crystal	space group	system	functional	remark	result
B2 RuAl	Pm-3m	+0.75% biaxial strain in the (111) plane	PET-MAD-S 1.6 (machine-learned potential)	without LO-TO splitting	highest zone-center phonon frequency 326 cm-1
Ba2Ag2PBi	P-6m2	-	DFT (PBEsol)	-	bulk modulus 47 GPa